Computed values

compound & symmetry & case & functional & remark & result \\
\hline
Cr$_4$NiSr$_5$O$_{14}$ & C2/m & - & DFT-r2SCAN & - & largest local magnetic moment (spin contribution) 2.720 Bohr magnetons \\
HfZrSr$_2$O$_6$ & Amm2 & - & MACE-MPA-0 (machine-learned potential) & without LO-TO splitting & maximum zone-center phonon frequency (no LO-TO splitting) 783 cm-1 \\
In3GaP4 & R3m & - & GFN1-xTB (tight binding) & - & volume per atom 25.3 Å³/atom \\
ordered Si$_{0.5}$Ge$_{2.5}$N$_4$ & Pm & -0.8% biaxial strain in the (001) plane & PET-OMat-S (machine-learned potential) & - & elastic strain energy 1.804 meV atom⁻¹; average in-plane stress (σ$_{xx}$ + σ$_{yy}$)/2 (tensile > 0) -2.929 GPa \\